Calculated properties

r²SCAN+rVV10 gives C14H18N4O4S2 in P-1 a Pugh ratio (K/G) of 2.52, a longitudinal sound velocity of 3.74 km s⁻¹, a transverse sound velocity of 1.90 km s⁻¹, a Debye-averaged speed of sound of 2.13 km s⁻¹, a Debye characteristic temperature of 295 K and a minimum phonon thermal conductivity of 0.90 W/m·K.